Simulation summary

We ran r2SCAN on ordered Sn0.5Ge0.5Se0.5Te0.5 [Pmmm] (under 2 GPa) and found that its a is 5.940 Å, its b-axis lattice constant is 5.945 Å, its cell parameter along the c axis is 5.946 Å, its volumetric mass density is 6.293 g/cc, its nearest-neighbor distance averaged over all atoms is 2.970 Å and its shortest Sn nearest-neighbour distance is 2.970 Å.
When Ni4Al5 [P-1] is calculated with BEEF-vdW, the D(E) averaged from about 0.2 eV below to about 0.2 eV above EF is 0.332 states/eV per atom.
When LuCrRh6 [P4/mmm] is calculated with HSE06 (remark: without LO-TO splitting), the highest-frequency Γ mode without LO–TO splitting is 252 cm-1.
We ran LDA (VWN) on GaBiSe2Te [P3m1] and found that its theoretical energy band gap is 0.00 eV.
When MgZrRhIn [F-43m] is calculated with mTASK, the harmonic average of the effective mass of holes over crystal directions is 0.706 m_0.
We ran SOGGA11 on Mn2Pt3Au3 [Pmmm] and found that its cell volume per atom is 15.9 Å³/atom.
When Mg5Co6Al [Immm] is calculated with PBEsol+SOC, the D(E) averaged from about 0.4 eV below to about 0.4 eV above EF is 0.973 states/eV per atom and the largest single-atom μ_orb (magnitude) is 0.075 μB.
When Nb3TiSi2Sn2 [P-3m1] (P-3m1-ordered, unlike-pair fraction 20%) is calculated with M06-SX, the theoretical energy band gap is 0.00 eV.
We ran HSE06 on Sr4AuIn3 [Pmm2] and found that its E_f is -0.50 eV/atom.
When CuYS2 [P-4m2] is calculated with HSE06, the threshold energy for strong absorption (10 per micrometer) is 3.385 eV, the reflectance R at λ = 589 nm is 18.85 %, the optical constant n at 589 nm is 2.535, the imaginary refractive index (589 nm) is 0.000, the optical constant n at 193 nm is 2.451 and the imaginary refractive index (193 nm) is 1.124.
When K6H2ClF3 [Cm] is calculated with r²SCAN+D3(BJ), the E_f is -1.95 eV/atom.
When SnMg2F6 [P-62m] (-0.5% axial strain in the [0001] direction) is calculated with PET-OMat-S (machine-learned potential), the cell volume per atom is 14.2 Å³/atom.
We ran r2SCAN on ordered ZnGa1.5Al0.5In [Immm] and found that its D(E) averaged from about 0.2 eV below to about 0.2 eV above EF is 0.315 states/eV per atom.
We ran r2SCAN on half-Heusler TiNiPb [F-43m] and found that its single-crystal elastic constant C44 is 56.95 GPa, its isotropic Poisson ratio (VRH) is 0.289, its vL (polycrystal) is 4.630 km s⁻¹, its vt (polycrystal) is 2.521 km s⁻¹ and its Debye temperature (elastic) is 319.2 K.
When ZrMoNi2Si4 [P4mm] is calculated with LDA (remark: doubtful: it includes the strain energy of another functional's geometry), the E_f is -0.62 eV/atom.
We ran DD-RSH-CAM on CH3BrClF [Pnma] and found that its theoretical direct gap Eg,dir is 6.403 eV.